Ta2VW3 in P4/mmm, (110) surface, 8.9 Å film / r2SCAN+SOC / surface formation energy: 3.04 J/m^2
rhombohedral CaHgI₂ (112̄0) surface in R3̄m, no. 166, 6.6 Å thick film / HSEsol / conduction band minimum below the vacuum level: 2.16 eV
Mg4TiPt5 in P4/mmm / PBEsol / density of states within about 0.2 eV of the Fermi energy: 0.504 states/eV per atom / Hill-averaged shear modulus G_H: 65.59 GPa / Young's modulus (Voigt–Reuss–Hill average): 170.4 GPa / elastic constant C11: 227.2 GPa / elastic constant C12: 78.33 GPa / elastic constant C13: 117.8 GPa
orthorhombic LaPtGa₂ in Cmcm, no. 63 / optB88-vdW / density of states within about 0.2 eV of the Fermi energy: 0.628 states/eV per atom
monoclinic ordered Hf₀.₂₅Zr₀.₇₅Se₃ in Cm, no. 8 / HSE06+D3 / computed E_g: 1.16 eV
orthorhombic BaAg₂VS₄ in I222, no. 23, neutral vanadium vacancy, 32-site supercell / HSE06 / net spin magnetisation per cell: 0.751 Bohr magnetons / largest local spin magnetic moment μ_spin: 0.950 Bohr magnetons
rhombohedral Pb₃Sn₂S₂Se₃ (112̄0) surface in R3m, no. 160, 4.2 Å thick film / HSE06 / VBM depth below vacuum: 5.02 eV
Ge2Mg2Se3Te in Cm / r2SCAN / electron effective mass: 0.34 m0
tetragonal La₂Ir₄Sn₃Ge in P4̄m2, no. 115, neutral antisite Ge on the Sn sublattice (4-fold site), 30-site supercell / r2SCAN / average outward relaxation of the first-neighbor shell around the defect: -0.125 Å / largest displacement of a host atom: 0.125 Å
Pb3S2I2 in C2/m, (110) surface, 12.3 Å film / HSE06 / surface formation energy: 0.17 J/m^2
cubic CaYAuAg in F4̄3m, no. 216, Cu on the Au site, sublattice concentration 1/8 / PBEsol / density of states within about 0.4 eV of the Fermi energy: 0.659 states/eV per atom
orthorhombic Ti₃AuAl₂ (010) surface in Cmmm, no. 65, 11.7 Å thick film / SevenNet-l3i5 (machine-learned potential) / surface formation energy: 1.43 J/m^2